- monoclinic Ba2SiTe2S2 in P2_1/m: r²SCAN+rVV10 calculated density 4.70 g cm⁻³, energy relative to competing phases -33 meV per atom, atomization energy per atom 4.55 eV atom⁻¹
- V8GeSi9As6 in Cm: r²SCAN calculated density 5.78 g cm⁻³, energy relative to competing phases 46 meV per atom, atomization energy per atom 4.60 eV atom⁻¹, total DOS at the Fermi energy 0.36 per eV per atom
- orthorhombic HfCu in Cmcm: r²SCAN calculated density 11.99 g cm⁻³, energy relative to competing phases 54 meV per atom, atomization energy per atom 5.29 eV atom⁻¹, total DOS at the Fermi energy 0.88 per eV per atom
- monoclinic RbV3O8 in P2_1/m: r²SCAN calculated density 3.66 g cm⁻³, atomization energy per atom 5.65 eV atom⁻¹
- triclinic Ni19FeO20 in P-1: r²SCAN+U calculated density 6.73 g cm⁻³, energy relative to competing phases 9 meV per atom
- monoclinic Ce2Pt6Ga in C2/m: r²SCAN calculated density 14.99 g cm⁻³, energy relative to competing phases 11 meV per atom, atomization energy per atom 6.00 eV atom⁻¹, total DOS at the Fermi energy 0.89 per eV per atom
- Mn2Fe2BSbAs in P4/m: r²SCAN calculated density 7.56 g cm⁻³, energy relative to competing phases 137 meV per atom, atomization energy per atom 4.08 eV atom⁻¹, total DOS at the Fermi energy 0.44 per eV per atom
- trigonal CsYHf2Zr2N6 in P-3m1: GGA-PBEsol calculated density 8.55 g cm⁻³, energy relative to competing phases 45 meV per atom, total DOS at the Fermi energy 0.20 per eV per atom
- trigonal K2SrO2 in P-3m1: r²SCAN+rVV10 calculated density 3.38 g cm⁻³, energy relative to competing phases 99 meV per atom, atomization energy per atom 3.74 eV atom⁻¹
- rhombohedral MgNiO3 in R-3: r²SCAN+U calculated density 4.68 g cm⁻³, energy relative to competing phases 78 meV per atom
- La2Ti3O9 in Imma: r²SCAN calculated density 5.31 g cm⁻³, atomization energy per atom 6.95 eV atom⁻¹
- cubic Cu3SbTe4 in P-43m: r²SCAN calculated density 6.14 g cm⁻³, energy relative to competing phases 15 meV per atom, atomization energy per atom 3.00 eV atom⁻¹, total DOS at the Fermi energy 0.31 per eV per atom
- BiZn7O3F13 in P21: r²SCAN+rVV10 calculated density 5.69 g cm⁻³, energy relative to competing phases 37 meV per atom, atomization energy per atom 3.76 eV atom⁻¹
- cubic BaSnO3: r²SCAN calculated density 7.16 g cm⁻³, energy relative to competing phases -36 meV per atom, atomization energy per atom 5.23 eV atom⁻¹ [measured: density 7.24 g/cm³ (cubic, 298 K)]
- orthorhombic Ti3TcRu2 in Cmmm: r²SCAN calculated density 8.46 g cm⁻³, energy relative to competing phases -5 meV per atom, atomization energy per atom 6.25 eV atom⁻¹, total DOS at the Fermi energy 0.36 per eV per atom
- Mg2RhAgSb2 in P-4m2: r²SCAN+rVV10 calculated density 6.59 g cm⁻³, energy relative to competing phases 37 meV per atom, atomization energy per atom 3.45 eV atom⁻¹, total DOS at the Fermi energy 0.38 per eV per atom
- hexagonal K2HfSi3O9 in P6_3/m: GGA-PBEsol calculated density 3.81 g cm⁻³, energy relative to competing phases -10 meV per atom
- tetragonal Rb2AsI5 in I4mm: r²SCAN+rVV10 calculated density 4.09 g cm⁻³, energy relative to competing phases 41 meV per atom, atomization energy per atom 2.44 eV atom⁻¹
- Pd3Cu21Ag2Au10 in C2/m: r²SCAN calculated density 12.82 g cm⁻³, energy relative to competing phases 30 meV per atom, atomization energy per atom 3.77 eV atom⁻¹, total DOS at the Fermi energy 0.26 per eV per atom
- Ti26IrN27 in Fm-3m, no spin: r²SCAN calculated density 5.87 g cm⁻³, atomization energy per atom 6.60 eV atom⁻¹, total DOS at the Fermi energy 0.438 per eV per atom
- RbK2PrV2O8 in C2/c: r²SCAN calculated density 3.60 g cm⁻³
- rhombohedral Mo3S7Br4 in R-3m: r²SCAN+D4 calculated density 3.51 g cm⁻³, energy relative to competing phases 16 meV per atom
- rhombohedral Ca7GeNb8F48 in R3m: r²SCAN calculated density 2.76 g cm⁻³, energy relative to competing phases 62 meV per atom, atomization energy per atom 5.27 eV atom⁻¹
- Ti2AuC MAX phase: r²SCAN calculated density 9.14 g cm⁻³, energy relative to competing phases 34 meV per atom, atomization energy per atom 5.83 eV atom⁻¹, total DOS at the Fermi energy 0.83 per eV per atom